formula; symmetry; case; method; computed largest gap near E_F [eV]; computed gap between the highest occupied and lowest unoccupied levels [eV]
Bi3Sb3Se2Te7; Cm; S substituting for Se (next to 1 Bi and 2 Sb), 1 in 6; r2SCAN+D3(BJ); 0.689; 0.689
PdGeSe3; C2/m; -; MVS; 1.059; 1.059